Computed values

A neutral Al vacancy in Zr4AlC3 (P63/mmc) was studied in DFT-r2SCAN, where its change in total cell magnetization due to one vacancy equals 0.00 μB. V_N^× in wurtzite-derived Mg2SbN3 was studied in DFT-r2SCAN, where its change in total cell magnetization due to one vacancy equals 0.00 μB.